{"formula": "step Pt(C8H12)* + O* → Pt* + cyclo-CH(O)CH2CH2CHCHCH2CH2CH* on Pt(111)", "case": "cod: 1,5-cyclooctadiene", "xc": "rev-vdW-DF2", "remark": "the saddle is only one stage's, and another may be higher; DFT didn't follow the whole path", "Pt–C distance in the transition state, breaking bond [Å]": 2.62, "C-O bond length in the transition state (forming bond) [Å]": 1.43, "abs(ν_imag) at the TS, rigid slab [cm-1]": 142, "net Bader charge of the adsorbate at the transition state [e]": -0.27, "zero-point energy correction to the forward activation energy [eV]": -0.06}